Computed values

Formula & Symmetry & Case & Theory & Electronic DOS in a window of about ±0.4 eV centered on the Fermi energy [states/eV per atom] & Elastic strain energy [meV per atom] & Mean in-plane stress σ$_∥$ (positive = tensile) [GPa] \\
\hline
trigonal TaSi$_5$C$_6$ & P3m1, #156 & (11-20) plane strained biaxially by -0.8% & PBEsol & 0.181 & 2.294 & -4.159 \\